Calculated properties

## BaAgCuSb₂ (P4/nmm)
r²SCAN results
volume: 25.2 Å³/atom

## HfPdCu (I4mm)
HSE06 results
volume: 16.1 Å³/atom

## V2GaS4 (Fd-3m)
PBEsol results
remark: not the ground state
spin polarisation near the Fermi level: 76.54 %
shear modulus (Hill average): 18.79 GPa
Young's modulus (Hill average): 52.71 GPa
elastic constant C11: 110.3 GPa
elastic constant C12: 80.16 GPa
elastic constant C44: 21.77 GPa

## AuBe5-type LuCu₅
PBEsol results
remark: without LO-TO splitting
top optical phonon: 336 cm-1